DFT results

compound & symmetry & case & functional & bond length H-O (at the defect) [Å] & distance H···O (to the nearest acceptor that the defect's H faces) [Å] & net spin moment [μB] \\
\hline
o-HfO2 & Pca21 & H–Al complex (H_i–Al_Hf), q = 0, point group C1 & r²SCAN & 0.979 & 1.834 & 0 \\